{"compound": "TiMn2S6", "space_group": "C2/m", "system": "at 2 gigapascals", "method": "r2SCAN-L", "N(E) within ~0.2 eV of E_F [states/eV per atom]": 0.224, "spin polarization ratio near the Fermi energy [%]": -20.27, "maximum local spin moment [μ_B]": 2.768}
{"compound": "PdCuAsO", "space_group": "P4/nmm", "method": "rSCAN", "N(E) within ~0.2 eV of E_F [states/eV per atom]": 0.530}
{"compound": "YbNi2As2", "space_group": "I4/mmm", "system": "ε_biax = +1% in the (100) plane", "method": "HSE06", "N(E) within ~0.2 eV of E_F [states/eV per atom]": 0.354, "strain energy [meV per atom]": 2.354, "mean in-plane normal stress in the tension-positive convention [GPa]": 2.198}
{"compound": "rutile tantalum(IV) oxide", "system": "ε_biax = -2.4% in the (110) plane", "method": "LDA", "N(E) within ~0.2 eV of E_F [states/eV per atom]": 0.352}
{"compound": "MnPtPdSn", "space_group": "F-43m", "system": "at 4 gigapascals", "method": "r²SCAN", "N(E) within ~0.2 eV of E_F [states/eV per atom]": 0.368, "⟨v_F⟩ [10⁵ m/s]": 8.329, "spin polarization ratio near the Fermi energy [%]": -9.52, "maximum local spin moment [μ_B]": 4.067}
{"compound": "AgCu3Ga3", "space_group": "I4mm", "method": "r2SCAN+SOC", "N(E) within ~0.2 eV of E_F [states/eV per atom]": 0.267}
{"compound": "ZnLi7", "space_group": "Fm-3m", "method": "BEEF-vdW", "N(E) within ~0.2 eV of E_F [states/eV per atom]": 0.468}
{"compound": "Ti3CrCN", "space_group": "Amm2", "system": "keeping the Ti3MoCN lattice", "method": "vdW-DF2", "N(E) within ~0.2 eV of E_F [states/eV per atom]": 0.538, "spin polarization ratio near the Fermi energy [%]": -7.61, "maximum local spin moment [μ_B]": 0.655}
{"compound": "NbMoAl6", "space_group": "P4/mmm", "system": "-3% uniaxial strain along [001]", "method": "WC", "N(E) within ~0.2 eV of E_F [states/eV per atom]": 0.506}
{"compound": "TiPdAu6", "space_group": "C2/m", "method": "MS-B86bl", "N(E) within ~0.2 eV of E_F [states/eV per atom]": 0.568}
{"compound": "CaLa2CoBi", "space_group": "Imma", "system": "+1% biaxial (001) strain at constant perpendicular cell length", "method": "PBEsol", "N(E) within ~0.2 eV of E_F [states/eV per atom]": 0.703, "strain energy [meV per atom]": 2.106, "mean in-plane normal stress in the tension-positive convention [GPa]": 1.169}
{"compound": "VRu3", "space_group": "P63/mmc", "method": "mBEEF", "N(E) within ~0.2 eV of E_F [states/eV per atom]": 1.369}
{"compound": "GaAg3", "space_group": "P63/mmc", "method": "WC", "N(E) within ~0.2 eV of E_F [states/eV per atom]": 0.298}
{"compound": "FeCoPdNi", "space_group": "P2/m", "system": "+1% biaxial (001) strain at constant perpendicular cell length", "method": "AM05", "N(E) within ~0.2 eV of E_F [states/eV per atom]": 0.978, "⟨v_F⟩ [10⁵ m/s]": 3.059, "spin polarization ratio near the Fermi energy [%]": -69.43, "maximum local spin moment [μ_B]": 2.837}
{"compound": "W2VS3Se3", "space_group": "Cm", "system": "ε_biax = +3% in the (100) plane", "method": "mBEEF", "N(E) within ~0.2 eV of E_F [states/eV per atom]": 0.363}
{"compound": "Hf3Pb", "space_group": "Pm-3n", "method": "SCAN", "N(E) within ~0.2 eV of E_F [states/eV per atom]": 1.168}
{"compound": "Cu3Au-type PdCu3", "system": "under uniaxial strain of -0.75% in the [110] direction", "method": "OFR2", "remark": "doubtful: the k-mesh, or the interpolation on it, may be too coarse", "N(E) within ~0.2 eV of E_F [states/eV per atom]": 0.380, "⟨v_F⟩ [10⁵ m/s]": 6.948}
{"compound": "Ag8Zr", "space_group": "I4/mmm", "method": "vdW-DF3-opt1", "N(E) within ~0.2 eV of E_F [states/eV per atom]": 0.650}
{"compound": "Zn2Gd", "space_group": "Fd-3m", "system": "under uniaxial strain of +1% in the [110] direction", "method": "PBEsol", "N(E) within ~0.2 eV of E_F [states/eV per atom]": 0.638, "maximum local spin moment [μ_B]": 6.822, "strain energy [meV per atom]": 0.601, "uniaxial stress (+ tensile, − compressive) [GPa]": 1.068}
{"compound": "La2Cu2AlInGa4", "space_group": "Pmm2", "system": "-1.5% biaxial strain in the (100) plane", "method": "WC+SOC", "N(E) within ~0.2 eV of E_F [states/eV per atom]": 0.290}
{"compound": "cubic trivanadium silicide", "system": "under uniaxial strain of +1.5% in the [111] direction", "method": "GW (G0W0@PBE)", "N(E) within ~0.2 eV of E_F [states/eV per atom]": 1.269}
{"compound": "Ru4NiAl5", "space_group": "C2/m", "method": "LDA (VWN)", "N(E) within ~0.2 eV of E_F [states/eV per atom]": 0.534}
{"compound": "Hf5Al2N3", "space_group": "R-3m", "system": "-1% uniaxial strain along [11-20]", "method": "HSE06", "N(E) within ~0.2 eV of E_F [states/eV per atom]": 0.264}
{"compound": "FeZnPb2O6", "space_group": "R3", "system": "under uniaxial strain of -1.5% in the [0001] direction", "method": "PBEsol", "N(E) within ~0.2 eV of E_F [states/eV per atom]": 0.229, "spin polarization ratio near the Fermi energy [%]": -60.54, "maximum local spin moment [μ_B]": 3.654, "strain energy [meV per atom]": 1.200, "uniaxial stress (+ tensile, − compressive) [GPa]": -1.790}